Simulation summary

We ran HSE06 on r²SCAN geometries on an O atom (bonded to 1 Ga and 2 Zn; 2.71 Å from the defect) at interstitial H (charge -1; as H on metal; nearest metals In at 1.8 Å, Zn at 2.0 Å, Zn at 2.4 Å, Zn at 2.5 Å and In at 3.2 Å) in amorphous InGaZnO4 of low density (5.24 g/cm³) (remark: such values missed their lab check; a learned potential made the glass; usually not the lowest form at this charge) and found that its C_Q (e²qQ/h) of ¹⁷O is 4.90 MHz.